crystal & space group & case & functional & surface formation energy [J/m^2] \\
\hline
Ta$_{10}$Nb & C2/m & (001) slab, 21.3 Å slab & r²SCAN & 2.84 \\